| compound | symmetry | method | least direct gap by QSGW with the vertex [eV] |
|---|---|---|---|
| Cu2ZnSnTeSe3 | Cm | QSGW with the vertex | 0.64 |
| CuMg2GaSe4 | I-42m | QSGW with the vertex | 2.70 |